Compound; Case; Functional; Remark; Result
NH-functionalized TiN(111) with all sites of the next N plane taken by NH; reaction N-H* + MoO2Cl2 → N-MoOCl2(OH)*, 0.93 nm² cell; r2SCAN+rVV10; -; "partial charge of the reacting N atom at the transition state from Bader analysis -1.49 e; partial charge of the reacting H atom at the transition state from Bader analysis 0.61 e; partial charge of the reacting Mo atom at the transition state from Bader analysis 2.22 e; partial charge of the reacting O atom at the transition state from Bader analysis -1.12 e"
β-phase Si3N4 (0001) surface functionalized with NH2 at 6.0 groups/nm² and NH at 6.0 groups/nm²; "etch step (*N)2SiF2 + H2S(g) → (*N)SiF2(SH) + *NH (H2S breaking the Si-N back bond; once the site has reacted with 1 HF; the site also has a dative bond to *NH2), 1.50 nm² cell"; r2SCAN+rVV10; charges from the smooth valence density; "net atomic charge of the reacting N in the TS from Bader analysis -2.09 e; net atomic charge of the reacting Si in the TS from Bader analysis 3.10 e; net atomic charge of the reacting S in the TS from Bader analysis -0.39 e; net atomic charge of the reacting H in the TS from Bader analysis 0.27 e"
non-crystalline HfO2 with 6.7 surface OH groups per square nanometer; "reaction [C6H6N]* + Hf(MeCp)2Me(OMe) → Me* + [C6H6N]Hf(MeCp)2(OMe) (Hf(MeCp)2Me(OMe) = methoxo(methyl)bis(methylcyclopentadienyl)hafnium) at a full inhibitor layer of aniline (bound by aniline + OH* → C6H6N* + H2O; 4.2 per nm²), less one molecule per cell,, 1.19 nm² cell"; r2SCAN+rVV10; one patch of a glass that a learned potential made; "partial charge of the reacting N atom at the transition state from Bader analysis -1.30 e; partial charge of the reacting C atom at the transition state from Bader analysis -0.44 e"
hydroxylated monoclinic ZrO2(-111) with 4.5 bridging OH nm⁻²; "reaction Zr(NMe2)4 → Zr(NMe2)3* + NMe2* (Zr(NMe2)4 = tetrakis(dimethylamido)zirconium) at a full inhibitor layer of acetic acid (bound by AcOH + OH* → C2H3O2* + H2O; 4.5 per nm²), 1.33 nm² cell"; r2SCAN+rVV10; an unconfirmed saddle; partial charge of the reacting N atom at the transition state from Bader analysis -1.25 e
model native oxide of Cu: Cu2O(100), bridging OH coverage 5.6 per nm²; "reaction C6H6N* + H2 → aniline + H* at a full inhibitor layer of aniline (bound by aniline + OH* → C6H6N* + H2O; 4.2 per nm²), 1.43 nm² cell"; r2SCAN+rVV10; -; partial charge of the reacting N atom at the transition state from Bader analysis -1.19 e
clean (110) facet of Mo; "reaction [C6H5N]H* + MoCl5 → [C6H5N]MoCl4* + HCl at a full inhibitor layer of aniline (bound by aniline → C6H6N* + ½ H2; 2.6 per nm²), 1.54 nm² cell"; r2SCAN+rVV10; -; "partial charge of the reacting N atom at the transition state from Bader analysis -1.24 e; partial charge of the reacting H atom at the transition state from Bader analysis 0.41 e; partial charge of the reacting Mo atom at the transition state from Bader analysis 2.00 e; partial charge of the reacting Cl atom at the transition state from Bader analysis -0.53 e"
unpassivated Ir(111) surface; "reaction NMe2* → MeN=CH2* + H* (ligand's decomposition on a metal; following HNMe2 → NMe2* + H), 1.02 nm² cell"; r2SCAN+rVV10; -; "QTAIM (Bader) charge of the reacting N atom at the transition state -0.98 e; QTAIM (Bader) charge of the reacting C atom at the transition state 0.24 e; QTAIM (Bader) charge of the reacting H atom at the transition state 0.06 e"
non-crystalline SiO2 with 4.1 surface OH groups per square nanometer; "reaction [C6H5N]H* + MoO2Cl2 → [C6H5N]MoO2Cl* + HCl at a full inhibitor layer of aniline (bound by aniline + OH* → C6H6N* + H2O; 3.4 per nm²), 1.45 nm² cell"; r2SCAN+rVV10; "one patch of a glass that a learned potential made; the slab has a lower form"; "partial charge of the reacting N atom at the transition state from Bader analysis -1.64 e; partial charge of the reacting H atom at the transition state from Bader analysis 0.41 e; partial charge of the reacting Mo atom at the transition state from Bader analysis 2.50 e; partial charge of the reacting Cl atom at the transition state from Bader analysis -0.49 e"
clean GaN(000-1) 2x2, Ga adatom model; "reaction CH4(g) → CH3* + H* (dissociative adsorption; CH3 goes to the Ga adatom and H to the N rest atom) at an adatom and the nearest rest atom (bare Ga and bare N), 1.05 nm² cell"; r2SCAN+rVV10; -; "QTAIM (Bader) charge of the reacting N atom at the transition state -1.57 e; QTAIM (Bader) charge of the reacting Ga atom at the transition state 1.51 e; QTAIM (Bader) charge of the reacting C atom at the transition state -0.40 e; QTAIM (Bader) charge of the reacting H atom at the transition state 0.38 e"
F/H-terminated AlN(10-10) (one F per surface Al, one H per surface N); etch step *AlF + HF(g) → *AlF-F + H (on 1 N) (HF splitting its H-F bond), 0.93 nm² cell; r2SCAN+rVV10; "the saddle covers only a later part of the step; charges from the smooth valence density"; "net atomic charge of the reacting N in the TS from Bader analysis -2.31 e; net atomic charge of the reacting Al in the TS from Bader analysis 2.46 e; net atomic charge of the reacting F in the TS from Bader analysis -0.80 e; net atomic charge of the reacting H in the TS from Bader analysis 0.65 e"
bare Cu(110); reaction aniline → NHPh* + H* (by N-H scission), 1.08 nm² cell; r2SCAN+rVV10; -; "partial charge of the reacting N atom at the transition state from Bader analysis -1.15 e; partial charge of the reacting H atom at the transition state from Bader analysis 0.03 e"
amorphous Si2N2O surface terminated with 1.7 NH2, 3.4 OH and 3.4 NH groups per nm²; reaction N-H* + AsH3 → N-AsH2* + H2, 1.18 nm² cell; r2SCAN+rVV10; "one patch of a glass that a learned potential made; the slab has a lower form"; "partial charge of the reacting N atom at the transition state from Bader analysis -1.47 e; partial charge of the reacting As atom at the transition state from Bader analysis 0.98 e"